Computed values

formula; case; theory; remark; result
hydroxylated α-Al2O3(0001), with 15.3 bridging OH per nm²; "reaction O-SiH2(NHtBu)* + H2O → O-SiH2(OH)* + tBuNH2 (co-reactant's ligand exchange; following O-H* + SiH2(NHtBu)2 → O-SiH2(NHtBu)* + tBuNH2; the grafted Si is bonded to one O of the surface), simulation cell of area 1.37 nm²"; transition-state theory on rev-vdW-DF2//r2SCAN+rVV10; r2SCAN+rVV10 missed its lab check on barriers; "log10 k for the surface reaction of the adsorbed reactant (k in s⁻¹, 300 °C) 3.3; log10 k for the surface reaction of the adsorbed reactant (k in s⁻¹, 400 °C) 4.5"
β-Si3N4(0001) surface with 6.0 NH2/nm² and 6.0 NH/nm²; reaction N-H* + Al(OMe)3 → N-Al(OMe)2* + MeOH (first ligand exchange), simulation cell of area 1.50 nm²; transition-state theory on r2SCAN+rVV10; "this method missed its lab check on barriers; a higher saddle may lie on the way; a lower path may exist"; "log10 k for the surface reaction of the adsorbed reactant (k in s⁻¹, 100 °C) -7.1; log10 k for the surface reaction of the adsorbed reactant (k in s⁻¹, 200 °C) -3.3; log10 k for the surface reaction of the adsorbed reactant (k in s⁻¹, 300 °C) -0.8; log10 k for the surface reaction of the adsorbed reactant (k in s⁻¹, 400 °C) 1.0"
α-cristobalite SiO2 (101) slab, NH2 coverage 4.9 nm⁻²; "etch step (*O)SiF3 + HF(g) + NH3(g) → *OH + NH3(g) + SiF4(g) (HF breaking the last Si-O back bond, with NH3 as the proton's relay; once the site has reacted with 2 HF), in-plane cell area of 1.63 nm²"; transition-state theory on RPBE//r2SCAN+rVV10; "r2SCAN+rVV10 missed its lab check on barriers; the surface is metastable, as it has a lower form; this method's largest rise lies between other states"; common logarithm of the rate constant in s⁻¹ at 25 °C for barrier crossing from an intermediate 8.8
clean GaAs(111)B-2×2; reaction PH2C(CH3)3(g) → PHC(CH3)3* + H* (dissociative adsorption) at two atoms of one trimer (bare As and bare As), 1.66 nm² cell; transition-state theory on r2SCAN+rVV10; this method missed its lab check on barriers; "log10 k (s⁻¹) for barrier crossing from the adsorbed state, 400 °C -3.4; log10 k (s⁻¹) for barrier crossing from the adsorbed state, 550 °C -0.4; log10 k (s⁻¹) for barrier crossing from the adsorbed state, 700 °C 1.7"
β-ZrF4(100) decorated with a single ZrF4 unit; ligand transfer F* + Zn(C2H5)2 → C2H5* + ZnF(C2H5), which hands C2H5 to the added Zr atom (originally bonded to 6 F), cell area 1.54 nm²; transition-state theory on HSE06-D3(BJ)//r2SCAN+rVV10; "r2SCAN+rVV10 missed its lab check on barriers; a lower path may exist; the products lie above the transition state"; "log10 k (k in s⁻¹) at 150 °C, starting from the adsorbed state 8.7; log10 k (k in s⁻¹) at 250 °C, starting from the adsorbed state 9.4; log10 k (k in s⁻¹) at 350 °C, starting from the adsorbed state 9.9"
Si0.5Ge0.5(100)-(2×1) surface, each dimer atom capped by one F; etch step (*Ge)2(*SiF)GeF + HF(g) → (*Ge)2GeF2 + *SiHF (HF breaking the Ge-Si dimer bond), cell area 1.22 nm²; transition-state theory on HSE06-D3(BJ)//r2SCAN+rVV10; "r2SCAN+rVV10 missed its lab check on barriers; one random arrangement of the alloy"; "log10 k (k in s⁻¹) at 25 °C, starting from the adsorbed state -15.0; log10 k (k in s⁻¹) at 250 °C, starting from the adsorbed state -3.1; log10 k (k in s⁻¹) at 600 °C, starting from the adsorbed state 3.3"
hydrogen-passivated germanium (110) surface outside the reaction site; reaction I* + H* → HI(g) (recombinative desorption) at two bonded surface atoms (Ge-I and Ge-H), surface supercell of 1.36 nm²; transition-state theory on HSE06-D3(BJ)//r2SCAN+rVV10 with a CCSD(T) cluster correction; "r2SCAN+rVV10 missed its lab check on barriers; the products lie above the transition state"; "log10(k/s⁻¹) at 300 °C -4.7; log10(k/s⁻¹) at 400 °C -2.0; log10(k/s⁻¹) at 500 °C 0.0"
pristine Al(111) surface; "reaction Ti(NMe2)3* → Ti(NMe2)2* + NMe2* (further dissociation; following Ti(NMe2)4 → Ti(NMe2)3* + NMe2*; the grafted Ti is bonded to three Al of the surface), surface supercell of 1.10 nm²"; transition-state theory on rev-vdW-DF2//r2SCAN+rVV10; "not checked against measurements; a structure isn't fully relaxed"; "log10(k/s⁻¹) at 100 °C 3.1; log10(k/s⁻¹) at 200 °C 5.1; log10(k/s⁻¹) at 300 °C 6.4; log10(k/s⁻¹) at 400 °C 7.3"
bare InAs(110) surface; reaction AlMe3 → AlMe2* + Me* (dissociative adsorption), surface supercell of 1.57 nm²; transition-state theory on rev-vdW-DF2//r2SCAN+rVV10; r2SCAN+rVV10 missed its lab check on barriers; "log10 k (s⁻¹) for barrier crossing from the adsorbed state, 300 °C 8.3; log10 k (s⁻¹) for barrier crossing from the adsorbed state, 400 °C 9.0"
OH-covered a-HfO2 with 6.7 OH nm⁻²; "reaction O-H* + O-HfCl3* → (O)2HfCl2* + HCl (later ligand exchange; following O-H* + HfCl4 → O-HfCl3* + HCl; the grafted Hf is bonded to one O and one OH of the surface), surface supercell of 1.19 nm²"; transition-state theory on rev-vdW-DF2//r2SCAN+rVV10; "r2SCAN+rVV10 missed its lab check on barriers; a higher saddle may lie on the way; may be largely strain; one patch of a glass that a learned potential made; the products lie above the transition state"; "log10(k/s⁻¹) at 100 °C 1.8; log10(k/s⁻¹) at 200 °C 3.9; log10(k/s⁻¹) at 300 °C 5.4; log10(k/s⁻¹) at 400 °C 6.3"
(111) surface of silicon with every outermost atom terminated by a single hydrogen atom; "etch step (*Si)2SiBr2 → the surface without it + SiBr2(g) (SiBr2 leaving; once the site has reacted with 1 HBr), in-plane cell area of 1.15 nm²"; transition-state theory on r2SCAN+rVV10; "this method missed its lab check on barriers; the products lie above the transition state; the saddle may be that of another motion"; "log10 of the barrier-crossing rate constant in s⁻¹ at 25 °C -30.1; log10 of the barrier-crossing rate constant in s⁻¹ at 250 °C -10.9; log10 of the barrier-crossing rate constant in s⁻¹ at 600 °C -0.6"
hydroxylated bixbyite In2O3(111), with 3.4 bridging OH per nm²; "reaction O-SnMe3* + H2O → O-SnMe2(OH)* + CH4 (co-reactant's ligand exchange; following O-H* + SnMe4 → O-SnMe3* + CH4; the grafted Sn is bonded to one O of the surface), 1.78 nm² cell"; transition-state theory on RPBE//r2SCAN+rVV10; "r2SCAN+rVV10 missed its lab check on barriers; a higher saddle may lie on the way; the barrier may be largely the molecule's release from another site"; log10 k (s⁻¹) for barrier crossing from the adsorbed state, 400 °C -3.0
(010) facet of YF3; ligand transfer F* + AlCl(CH3)2 → Cl* + AlF(CH3)2, which hands Cl to a top Y atom (originally bonded to 8 F), cell area 1.66 nm²; transition-state theory on rev-vdW-DF2//r2SCAN+rVV10; "r2SCAN+rVV10 missed its lab check on barriers; a higher saddle may lie on the way; a lower path may exist; the products lie above the transition state"; "log10 k (k in s⁻¹) at 150 °C, starting from the adsorbed state 8.5; log10 k (k in s⁻¹) at 250 °C, starting from the adsorbed state 9.3; log10 k (k in s⁻¹) at 350 °C, starting from the adsorbed state 9.8"
H-covered AlN(0001) surface; "reaction Ga(C2H5)3(g) + H* → Ga(C2H5)2* + C2H6(g) (exchange with a surface group; the molecule's C atom bonds to the surface group's H atom, and the rest of the molecule stays on the surface) at a surface Al atom, 0.75 ML H coverage, 1.00 nm² surface cell"; transition-state theory on ωB97M-V//r2SCAN+rVV10; "not checked against measurements; a higher saddle may lie on the way; a lower path may exist; the saddle covers only a later part of the step"; "log10[k(1100 °C)/s⁻¹], starting from an intermediate 4.9; log10[k(1350 °C)/s⁻¹], starting from an intermediate 6.3; log10[k(1600 °C)/s⁻¹], starting from an intermediate 7.3"